Computed values

Crystal	Case	Theory	Remark	Result
amorphous oxide with a metal composition of In:Ga:Zn = 1:2:1	O atom (bonded to 1 In, 1 Ga and 1 Zn at 1.92 to 2.16 Å), no defects, quench #1	LAK on r²SCAN geometries	such values missed their lab check; a learned potential made the glass	quadrupole coupling C_Q of ¹⁷O 4.96 MHz
N on O's site in amorphous InGaZnO4 of low density (5.53 g/cm³)	at an O site originally bonded to Ga at 1.81 Å, Ga at 1.90 Å, In at 2.14 Å	HISS	a learned potential made the glass; not checked against measurements, and a related check on crystals missed; a single hole may be bound too weakly; one site in one model	transition level below conduction band (+1/0) 1.98 eV; transition level below conduction band (0/-1) 0.77 eV; transition level above valence band (+1/0) 1.44 eV; transition level above valence band (0/-1) 2.64 eV
clean (0001) surface of cobalt	surface Co atom (bonded to H and 9 Co; level with the adsorbate-free surface's top heavy atom; one of 4 alike) beside reacted H2S (split into S (on Co) and 2 × H (on Co)), adsorbed at a surface density of 1.19 × 10¹⁴ per cm²	r²SCAN ΔSCF on r²SCAN+rVV10 geometries	its calibration, in a metal, may not carry over; other products may be lower; about the mean of a spin-split line	core-level Co 2p3/2 binding energy (from the Fermi level, calibrated to one measured line) 778.40 eV
loss of one N atom from adsorbed CH3N to the Ni/Si-terminated NiSi(111) surface, leaving CH3* and N*	-	r²SCAN+rVV10//rev-vdW-DF2	not checked against measurements	reaction energy (each species adsorbed separately) -0.57 eV
a-SiC:H with 42 at.% H (modeled as Si40C44H60)	reaction Si-CH3 + HCl → Si-Cl + CH4 of one molecule with one Si-CH3 bond, at one 1.89 Å bond picked for a low product, with the attacked Si bonded to 4 C, and the leaving C to 3 H and 1 Si at angles of 104°, 109° and 122° to the bond	transition-state theory on r²SCAN+rVV10	not checked against measurements; the glass is a bond-switching model; may be several orders of magnitude too high; the highest of 2 saddles; no tunnelling or back reaction	log10 of the rate constant in s⁻¹ (once the molecule is beside the bond, 25 °C) -15.0; log10 of the rate per bond in s⁻¹ (in equilibrium with the gas at 1 bar, 25 °C) -16.7
elementary step *SiH3OC(CH3)(CHC(CH3)(O)) → *SiH2OC(CH3)(CHC(CH3)(O)) + *H on the Si termination of PtSi(011) (cell axes b < a < c)	-	harmonic transition-state theory on r²SCAN+rVV10//rev-vdW-DF2	the same calculation in rev-vdW-DF2 missed its lab check on barriers	log10 of the backward rate constant in s⁻¹ (300 °C, per site at unit coverages) 1.3; log10 of the reaction probability per collision from the gas (300 °C) 0.0
bare tungsten(110)	reaction Hf(NMe2)4 → C8H23HfN4* + H* (by C-H scission; Hf(NMe2)4 = tetrakis(dimethylamido)hafnium) at a full inhibitor layer of trimethoxy(propyl)silane (bound by Si(nPr)(OMe)3 → SiC5H13O2* + CH2O* + ½ H2; 2.0 per nm²), less one molecule per cell,, supercell area 1.48 nm², p_gas = 10 Pa	transition-state theory on rev-vdW-DF2//r²SCAN+rVV10	not checked against measurements; the reference layer relaxed to a lower form; with estimated vibrations	Arrhenius activation energy of the reaction from the adsorbed state (250 °C) 0.38 eV; log10 of the rate constant of the reaction from the adsorbed state in s⁻¹ (250 °C) 9.4; log10 of the reverse rate constant in s⁻¹ (250 °C) 0.2; log10 of the reaction probability per collision (250 °C) 0.0
adsorbed SiF4 on the Mo–Si-terminated t-MoSi2(110) surface (t = tetragonal)	-	optB88-vdW//rev-vdW-DF2	the same calculation in rev-vdW-DF2 missed its lab check on binding energies	harmonic free energy of adsorption at 10 Pa (200 °C) 0.73 eV; harmonic free energy of adsorption at 10 Pa (300 °C) 0.94 eV; harmonic free energy of adsorption at 10 Pa (400 °C) 1.15 eV
substitutional N on the O site in amorphous In-Zn-O (In:Zn = 2:1)	at an O position whose bonds to In were 2.13, 2.17, 2.18 and 2.24 Å long before the defect was created	r2SCAN	a learned potential made the glass; not checked against measurements, and a related check on crystals missed; a single hole may be bound too weakly; one site in one model; in a larger cell the conduction band may take its electrons	effective correlation energy U -0.20 eV
H-passivated Si(110) with a single H bonded to every outermost Si atom	reaction Si-H* + SiH3Cl → Si-Cl* + SiH4, 1.25 nm² of surface per supercell	r²SCAN+rVV10	this method missed its lab check on barriers	activation barrier (from the adsorbed state) 1.88 eV; transition-state energy (relative to the separated reactants) 1.67 eV
amorphous CaMgSi2O6 with one added Li atom	net charge +1, Fermi energy at midgap, cell average over ground-state sites	r²SCAN+rVV10 on r²SCAN geometries	not checked against measurements; a learned potential made the glass	solution energy (against bulk Li) -2.17 eV; solution energy (against a free Li atom) -3.79 eV
amorphous SiO2 with 4.1 OH/nm²	band of the C-H stretch of CH3 bonded to N (the lower in wavenumber of 2 such; 2 modes per cell) at the reacting site after the step O-H* + SiMe2(NMe2)2 → O-SiMe(NMe2)2* + CH4, computational cell 1.5 nm² in area	r²SCAN+rVV10	not checked against measurements; one small patch, and a learned potential made the glass; the product may have lower forms	infrared intensity (per cell, field normal to the surface) 8.8 km/mol